With DFT (r2SCAN), we obtain for Ti on the Si site complexed with antisite C on the Si sublattice (Ti$_\text{Si}$–C$_\text{Si}$) in 4H-carborundum in P6$_{3}$mc, no. 186 (4H polytype, charge -1, C1 symmetry, atom: the defect's C, with 4 C as neighbours) an on-site force constant (stiffest axis, with all other atoms held) of 24.2 eV/Å², an on-site force constant (middle axis, with all other atoms held) of 20.4 eV/Å² and an on-site force constant (softest axis, with all other atoms held) of 19.7 eV/Å². Calculations on P on N's site next to interstitial Ga in wurtzite GaN in P63mc (charge +3, Cs symmetry, atom: the defect's P, with 5 Ga as neighbours) with DFT (r2SCAN) yield an on-site force constant (stiffest axis, with all other atoms held) of 20.9 eV/Å², an on-site force constant (middle axis, with all other atoms held) of 20.2 eV/Å² and an on-site force constant (softest axis, with all other atoms held) of 16.8 eV/Å². With DFT (r2SCAN), we obtain for substitutional Sn complexed with substitutional N (Sn$_\text{Ge}$–N$_\text{Ge}$) in α-germanium (at the measured lattice, charge 0, C3v symmetry, atom: the defect's N, with 3 Ge and 1 Sn as neighbours) an on-site force constant (stiffest axis, with all other atoms held) of 7.98 eV/Å², an on-site force constant (middle axis, with all other atoms held) of 6.21 eV/Å² and an on-site force constant (softest axis, with all other atoms held) of 6.19 eV/Å². Calculations on O on the N site complexed with C on the N site (O$_\text{N}$–C$_\text{N}$) in BN (boron nitride) in F$\bar{4}$3m, no. 216 (charge +1, C1 but nearly Cs symmetry, atom: the defect's O, with 4 B as neighbours) with DFT (r2SCAN) yield an on-site force constant (stiffest axis, with all other atoms held) of 24.2 eV/Å², an on-site force constant (middle axis, with all other atoms held) of 22.8 eV/Å² and an on-site force constant (softest axis, with all other atoms held) of 21.4 eV/Å². Calculations on P on Al's site in alpha-Al2O3 in R-3c (charge -1, C3 symmetry, atom: the defect's P, with 3 O as neighbours) with DFT (r2SCAN) yield an on-site force constant (stiffest axis, with all other atoms held) of 12.4 eV/Å², an on-site force constant (middle axis, with all other atoms held) of 12.4 eV/Å² and an on-site force constant (softest axis, with all other atoms held) of 9.21 eV/Å². With DFT (r2SCAN), we obtain for Ti on the Hf site complexed with Si on the Hf site (Ti$_\text{Hf}$–Si$_\text{Hf}$) in o-hafnium(IV) oxide in Pca2$_{1}$, no. 29 (charge 0, C1 symmetry, atom: the defect's Si, with 5 O as neighbours) an on-site force constant (stiffest axis, with all other atoms held) of 30.7 eV/Å², an on-site force constant (middle axis, with all other atoms held) of 25.1 eV/Å² and an on-site force constant (softest axis, with all other atoms held) of 15.3 eV/Å². Calculations on S on the O site complexed with Ga on the Si site (S$_\text{O}$–Ga$_\text{Si}$) in alpha-quartz silicon(IV) oxide in P3$_{2}$21, no. 154 (charge +2, C1 symmetry, atom: the defect's S, with 1 O and 1 Si as neighbours) with DFT (r2SCAN) yield an on-site force constant (stiffest axis, with all other atoms held) of 34.1 eV/Å², an on-site force constant (middle axis, with all other atoms held) of 11.5 eV/Å² and an on-site force constant (softest axis, with all other atoms held) of 2.89 eV/Å². With DFT (r2SCAN), we obtain for Si on the Ga site complexed with O on the P site (Si$_\text{Ga}$–O$_\text{P}$) in zinc-blende gallium monophosphide in F$\bar{4}$3m, no. 216 (charge 0, Cs symmetry, atom: the defect's Si, with 1 O and 3 P as neighbours) an on-site force constant (stiffest axis, with all other atoms held) of 33.6 eV/Å², an on-site force constant (middle axis, with all other atoms held) of 16.6 eV/Å² and an on-site force constant (softest axis, with all other atoms held) of 12.1 eV/Å². Calculations on Be on the Ga site (Be$_\text{Ga}$) in beta-gallium sesquioxide in C2/m, no. 12 (charge -1, at a 4-fold site of Ga, Cs symmetry, atom: the defect's Be, with 4 O as neighbours) with DFT (r2SCAN) yield an on-site force constant (stiffest axis, with all other atoms held) of 15.6 eV/Å², an on-site force constant (middle axis, with all other atoms held) of 12.1 eV/Å² and an on-site force constant (softest axis, with all other atoms held) of 6.77 eV/Å². With DFT (r2SCAN), we obtain for Sr on the Hf site complexed with C on the O site (Sr$_\text{Hf}$–C$_\text{O}$) in ordered Hf$_{0.5}$Zr$_{0.5}$O$_{2}$ in Pc, no. 7 (polar orthorhombic phase, Hf and Zr in alternate (001) planes, charge -1, at a 3-fold site of O, C1 symmetry, atom: the defect's C, with 1 O, 2 Hf, 1 Zr and 1 Sr as neighbours) an on-site force constant (stiffest axis, with all other atoms held) of 25.2 eV/Å², an on-site force constant (middle axis, with all other atoms held) of 21.6 eV/Å² and an on-site force constant (softest axis, with all other atoms held) of 7.04 eV/Å².